[r2SCAN+rVV10] Si(111) with a full top-site H termination (one H per top Si atom) after adsorbing 2.6 HCl per nm², periodic surface cell, 1.15 nm² in area (remark: a rebuilt layer, which a real surface needn't reach; this method missed its lab check on level shifts): shift of the vacuum level from the unmodified surface, relative to the potential deep in the slab = 0.38 eV
[RPBE//r2SCAN+rVV10] initially clean α-Al2O3(0001) surface after adsorption of 10.2 HF molecules per nm², periodic surface cell, 1.37 nm² in area (remark: a rebuilt layer, which a real surface needn't reach): shift of the vacuum level from the unmodified surface, relative to the potential deep in the slab = 1.34 eV
[r2SCAN+rVV10] Cl-covered AlN(10-10) at a coverage of 13.0 Cl atoms/nm², starting from the clean surface, periodic surface cell, 0.93 nm² in area (remark: a rebuilt layer, which a real surface needn't reach): shift of the vacuum level from the unmodified surface, relative to the potential deep in the slab = 2.44 eV
[HSE06//r2SCAN+rVV10] a rearranged form of bare β-Ga2O3(010), after adsorbing 0.7 HBr per nm², 1.37 nm² cell: shift of the vacuum level from the unmodified surface, relative to the potential deep in the slab = -0.29 eV
[RPBE//r2SCAN+rVV10] HCl-covered rutile TiO2(110) (7.8 HCl/nm², initially bare), periodic surface cell, 1.15 nm² in area (remark: a rebuilt layer, which a real surface needn't reach; sensitive to the slab's thickness): shift of the vacuum level from the unmodified surface, relative to the potential deep in the slab = 1.37 eV
[RPBE//r2SCAN+rVV10] 2×1-reconstructed Si0.5Ge0.5(100) surface, one H per dimer atom, after 1.6 H per square nanometre are replaced by Br, periodic surface cell, 1.23 nm² in area (remark: one random arrangement of the alloy; r2SCAN+rVV10 missed its lab check on level shifts): shift of the vacuum level from the unmodified surface, relative to the potential deep in the slab = 0.33 eV
[rev-vdW-DF2//r2SCAN+rVV10] hydroxylated monoclinic HfO2(-111), with 2.3 terminal OH and 2.3 bridging OH per nm², after replacing 4.6 OH per nm² by F, periodic surface cell, 1.31 nm² in area: shift of the vacuum level from the unmodified surface, relative to the potential deep in the slab = 0.37 eV
[RPBE//r2SCAN+rVV10] restructured a-Si3N4 with NH2 and NH groups after adsorption of 6.9 HF molecules per nm², periodic surface cell, 1.16 nm² in area (remark: a rebuilt layer, which a real surface needn't reach; one patch of a glass that a learned potential made): shift of the vacuum level from the unmodified surface, relative to the potential deep in the slab = 0.50 eV
[rev-vdW-DF2//r2SCAN+rVV10] α-cristobalite SiO2(101) with 4.9 single silanols per nm², in which 3.7 OH per nm² have been replaced by Cl, periodic surface cell, 1.63 nm² in area: shift of the vacuum level from the unmodified surface, relative to the potential deep in the slab = 0.48 eV
[RPBE//r2SCAN+rVV10] initially bare monoclinic ZrO2(-111), after adsorbing 3.0 HF per nm², 1.33 nm² cell (remark: a rebuilt layer, which a real surface needn't reach): shift of the vacuum level from the unmodified surface, relative to the potential deep in the slab = -0.29 eV
[r2SCAN+rVV10] hydroxylated bixbyite Y2O3(111) (3.1 bridging OH/nm²) after adsorption of 2.1 HF/nm², periodic surface cell, 1.94 nm² in area: shift of the vacuum level from the unmodified surface, relative to the potential deep in the slab = -0.59 eV
[rev-vdW-DF2//r2SCAN+rVV10] initially clean amorphous InGaZnO4 with 0.9 O atoms per nm² each replaced by 2 Cl, periodic surface cell, 1.16 nm² in area (remark: one patch of a glass that a learned potential made): shift of the vacuum level from the unmodified surface, relative to the potential deep in the slab = 0.18 eV